[r²SCAN+rVV10] MeSH adsorbed on Si(100)-(2×1), with one H on each dimer atom, coverage 0.85 per nm², intact (remark: not checked against measurements): adsorption energy (negative if bound) = -0.26 eV
[HSE06-D3//r²SCAN+rVV10] MeNCH2 adsorbed on hydroxylated α-Al2O3(0001), with 15.3 bridging OH per nm², coverage 0.73 per nm², intact (remark: not checked against measurements): adsorption energy (negative if bound) = -0.55 eV
[rev-vdW-DF2//r²SCAN+rVV10] CH4 over fluorinated rutile SnO2(110) bearing F at 4.7 nm⁻² in terminal and 4.7 nm⁻² in bridging sites, coverage 0.78 per nm², intact (remark: not checked against measurements; depends on the slab's thickness): adsorption energy (negative if bound) = -0.13 eV
[CCSD(T)-corrected RPA+rSE//r²SCAN+rVV10] SiMe3(NMe2) adsorbed on α-cristobalite SiO2(101) with 4.9 F per nm², coverage 0.61 per nm², intact (remark: not checked against measurements; the cluster correction is less sure than usual): adsorption energy (negative if bound) = -0.43 eV